Computed values

According to harmonic transition-state theory on RPBE//rev-vdW-DF2, scission of surface-bound IrH(PF3)4 into surface-bound IrH(PF3)3 and PF3 on Ir(111) predosed with P to 5.0 atoms/nm² (surface cell area 1.61 nm²) (remark: the surface itself rearranges; the layer rearranges into a higher form than its reference, and a lower one may exist) has a log10 of the backward rate constant in site⁻¹ s⁻¹ at 300 °C and unit coverages of -5.0.

At the harmonic transition-state theory on rev-vdW-DF2 level, SiH4* → SiH3* + H* on Ru(10-15) precovered with 8.9 O/nm² (surface cell area 1.35 nm²) (remark: this method missed its lab check on clean surfaces' barriers; the layer rearranges into a higher form than its reference, and a lower one may exist; the search may have missed a lower arrangement of the layer; the saddle is mainly another motion than the bond's breaking) shows a log10 of the backward rate constant in site⁻¹ s⁻¹ at 300 °C and unit coverages of 3.9 and a log10(s_r) at 300 °C, with s_r the reactive sticking coefficient without blocking by the layer of 0.0.